Calculated properties

rev-vdW-DF2 run on Al(C2H5)F2 adsorbed on Al-terminated NiAl(100) finished: shortest bond from adsorbate Al to surface Al = 2.83 Å, shortest bond from adsorbate F to surface Al = 1.83 Å, Al-C bond length within the adsorbate = 1.96 Å, C-C bond length within the adsorbate = 1.54 Å, Al-F bond length within the adsorbate = 1.89 Å